Computed values

CuInSe2(110) (I-42d)/CdS(110) (F-43m); r²SCAN+rVV10 with dielectric-dependent hybrid r²SCAN band edges (remark: this method missed its lab check); CBO (CuInSe2 − CdS): -0.39 eV; vs measured: the interface of CdS with CuInSe2: conduction band offset 0.31 eV (in size, (001) face, CdS on decapped CuInSe2(001), photoemission)